First-principles data

Crystal, Symmetry, System, Functional, Remark, Result
diamond cubic Si, Fd-3m, substitutional Cd, DFT-r2SCAN, the spin is unsure, "unpaired electron number in the q = -1 state 1; unpaired electron number in the q = -2 state 0.0; m_loc(Cd), q = -1, PAW-sphere projection 0.07 Bohr magnetons"
hexagonal BN, -, interstitial Pd atom, r2SCAN+rVV10, the spin is unsure; a lower state may be missing, "unpaired electron number in the q = +2 state 2; unpaired electron number in the q = +1 state 1; unpaired electron number in the q = 0 state 0.0; unpaired electron number in the q = -2 state 0.0; m_loc(Pd), q = +2, PAW-sphere projection 1.00 Bohr magnetons; m_loc(Pd), q = +1, PAW-sphere projection 0.64 Bohr magnetons"